Calculated properties

compound  space group  case  method  substitutional energy [eV]
Al₁₀NbW  No. 149  silicon incorporated on the aluminum sublattice (Si_Al) (site 2 of 5), 1/30 substitution  PET-MAD-S 1.6 (machine-learned potential)  0.42